Calculated properties

Task: estimate the r²SCAN result for tetragonal Mn4FeIr (P4/nmm).
Answer: total magnetic moment per atom 0.99 μB/atom

Task: estimate the GGA-PBE result for KFeSiO4 (P63).
Answer: total magnetic moment per atom 0.00 μB/atom

Task: estimate the r²SCAN result for tetragonal CaMoO4 (P4/nbm).
Answer: total magnetic moment per atom 0.00 μB/atom

Task: estimate the r2SCAN+rVV10 result for tetragonal IrBi4I2 (I4/m).
Answer: total magnetic moment per atom 0.00 μB/atom

Task: estimate the GGA-PBE result for orthorhombic NaOCN (Pnma).
Answer: total magnetic moment per atom 0.00 μB/atom

Q: What does HSEsol give for orthorhombic Rb2CuSb (Cmcm)?
A: The total magnetic moment per atom is 0.00 μB/atom.

Q: What does r²SCAN give for cubic CaMgAu2 (Fm-3m)?
A: The total magnetic moment per atom is 0.00 μB/atom.

Q: What does r²SCAN give for double perovskite NaLa2IrO6 (remark: the magnetic order is undecided)?
A: The total magnetic moment per atom is 0.20 μB/atom.

Q: What does r²SCAN give for LaFe4Co8 (I4/mmm)?
A: The total magnetic moment per atom is 1.90 μB/atom.

Task: estimate the HSE06 result for NaIO4 (P21/c).
Answer: total magnetic moment per atom 0.00 μB/atom

Task: estimate the r²SCAN result for Ti5MoSi4 (P4/m).
Answer: total magnetic moment per atom 0.00 μB/atom

Q: What does r²SCAN give for orthorhombic CuMnFeSe3 (C222)?
A: The total magnetic moment per atom is 0.00 μB/atom.

Q: What does r²SCAN give for Rb3RuO4 (I-42m)?
A: The total magnetic moment per atom is 0.00 μB/atom.

Task: estimate the r2SCAN+rVV10 result for orthorhombic NaLiHg2Cl6 (Pmc21).
Answer: total magnetic moment per atom 0.00 μB/atom

Task: estimate the r²SCAN result for LiNiCuGa (F-43m).
Answer: total magnetic moment per atom 0.00 μB/atom

Q: What does r²SCAN give for cubic Ar2LuInF6 (Fm-3m)?
A: The total magnetic moment per atom is 0.00 μB/atom.

Q: What does GGA-PBE give for CsBi2F7 (C2/c)?
A: The total magnetic moment per atom is 0.00 μB/atom.

Task: estimate the r²SCAN result for Sr2MnReO6 (P21/c).
Answer: total magnetic moment per atom 0.36 μB/atom
In the lab, it shows a saturation moment per atom of 0.28 μB (double perovskite, 4.2 K, at 5 T).

Task: estimate the GGA-PBE result for A15 Nb3Ge (Pm-3n).
Answer: total magnetic moment per atom 0.00 μB/atom

Task: estimate the r²SCAN result for cubic Ta4CoOs3 (Im-3m).
Answer: total magnetic moment per atom 0.00 μB/atom

Q: What does r²SCAN give for rhombohedral Be2B6N7 (R-3m)?
A: The total magnetic moment per atom is 0.00 μB/atom.

Q: What does HSE06 give for rhombohedral NiCoO2 (R-3m)?
A: The total magnetic moment per atom is 0.25 μB/atom.

Q: What does r2SCANh give for Ba2SiS4 (P21/m)?
A: The total magnetic moment per atom is 0.00 μB/atom.

Q: What does r²SCAN give for orthorhombic GdPS (Pnma)?
A: The total magnetic moment per atom is 0.00 μB/atom.

Q: What does r2SCAN+rVV10 give for spinel ZnSc2Se4?
A: The total magnetic moment per atom is 0.00 μB/atom.

Task: estimate the r2SCAN+rVV10 result for tetragonal Ba2TeF2 (I4/mmm).
Answer: total magnetic moment per atom 0.00 μB/atom

Task: estimate the PBE0 result for orthorhombic NaBF4.
Answer: total magnetic moment per atom 0.00 μB/atom

Task: estimate the r²SCAN result for orthorhombic Ba2BiInS5 (Cmc21).
Answer: total magnetic moment per atom 0.00 μB/atom

Task: estimate the r2SCAN+rVV10 result for K5I4Br (Immm).
Answer: total magnetic moment per atom 0.00 μB/atom

Q: What does r²SCAN give for La3Zn11 (Immm)?
A: The total magnetic moment per atom is 0.00 μB/atom.

Q: What does HSEsol give for elpasolite Cs2NaLaI6?
A: The total magnetic moment per atom is 0.00 μB/atom.

Task: estimate the GGA-PBE result for hexagonal Ho2Tl (P63/mmc) (remark: 4f moments left out).
Answer: total magnetic moment per atom 0.14 μB/atom